DFT-r2SCAN predicts that In impurity at the bcc Mo Σ7 (321)[-111] symmetric tilt GB (energetically preferred site, 0.93 nm² of boundary area per solute atom) has a shortest In-Mo distance from the solute of 2.79 Å, a Bader charge of the In solute of -0.01 e and a Voronoi volume of the In solute of 19.6 Å³. DFT-r2SCAN predicts that cubic ZrN (space group No. 225) (under uniaxial tension along [221], all other stress components relaxed) has a transverse strain (along [1-10], at 1% tensile strain) of -0.4 %, a transverse strain (along [1-10], at 2.5% tensile strain) of -0.9 %, a transverse strain (along [1-10], at 5% tensile strain) of -1.7 %, a transverse strain (along [1-10], at 7.5% tensile strain) of -2.4 %, a transverse strain (along [1-10], at 10% tensile strain) of -2.9 % and a transverse strain (along [1-10], at 12.5% tensile strain) of -3.3 %. HSE06 on r2SCAN+rVV10 geometries gives a missing O atom at the (010) 180° domain wall of ferroelectric orthorhombic HfO₂ (space group Pca2₁) (with the tetragonal pattern kept and the polar layers in register, at +1% biaxial strain across the polar axis, charge 0, defect at (0.25, 0.75, 0.25) of the non-polar parent's cell, 3-fold O site, one defect per 53 Å² of wall) (remark: not checked against measurements) a binding energy to the wall (positive if they attract) of 0.074 eV and a size of its energy difference between the two domains of 0.000 eV. DFT-HSE06 gives the Be_Al–Ti_Al pair in AlN (charge +1, spin 1/2, about Cs symmetry, nucleus: Be with 3 N at 1.70 to 1.78 Å, part of the defect, 2.56 Å from the atom with the most spin) an isotropic ⁹Be hyperfine coupling a of 1.80 MHz, an axial ⁹Be hyperfine coupling b (A∥ = a + 2b) of -0.65 MHz, a quadrupole coupling eQVzz/h of ⁹Be of 1.95 MHz, a field-gradient asymmetry η of 0.35, a net spin on the atom (in its Voronoi cell) of 0.010 electrons and a net s spin on the atom (in its PAW sphere) of -0.001 electrons. r2SCAN+rVV10//rev-vdW-DF2 gives CCHCHCHCHC adsorbed on RuAl(110) exposing both Al and Ru atoms (remark: the same calculation in rev-vdW-DF2 missed its lab check; the slab's lower magnetic state isn't used) a formation energy (against CH4(g) and H2(g)) of 6.35 eV. DFT-HSE06 predicts that the Cl_O–V_O pair in baddeleyite (ZrO₂) (charge +2, spin 1/2, on the O site with 3 Zr at a mean 2.09 Å and the O site with 3 Zr at a mean 2.09 Å, about C1 symmetry, nucleus: Zr with 6 O at 2.03 to 2.28 Å, 3.48 Å from the atom with the most spin) (remark: hardly checked against measurements for such a metal; the orbital term is left out, and may be large; the isotropic part lacks core polarization) has an axial ⁹¹Zr hyperfine coupling b (A∥ = a + 2b) of -10.9 MHz. PBEsol ΔSCF on HSE06 geometries predicts that an Al atom (bonded to 5 O at 1.76 to 1.90 Å; 4.6 Å from the defect's centre; 3.3 Å into the amorphous Al2O3 from the other interface) at an O vacancy with added H (charge +3; 3.7 Å into the amorphous Al2O3 from the interface) in a stack of amorphous Al₂O₃ film on amorphous InGaZn₄O₇ (remark: atoms' shifts narrowly missed their lab check; one small model of the interface; includes a wider rearrangement of the stack; atoms move off their sites; the passivant doesn't stay bonded at the defect; a lower structure may be missing; the frozen core made Al's shifts 12% off in test molecules) has a core-level Al 2p binding-energy shift (relative to the mean line inside the amorphous Al2O3 without the defect) of 0.91 eV, an initial-state part of the Al 2p shift (relative to the mean line inside the amorphous Al2O3 without the defect) of 0.92 eV and a final-state (screening) part of the Al 2p shift (relative to the mean line inside the amorphous Al2O3 without the defect) of -0.01 eV. G0W0@ωB97X-D3(BJ)//ωB97X-D3(BJ) gives gaseous TaF5(OMe2) (name: (dimethyl ether)pentafluorotantalum) (remark: not checked against measurements) a binding energy of occupied level 19 (counted from the highest, with levels of like energy grouped) of 36.5 eV.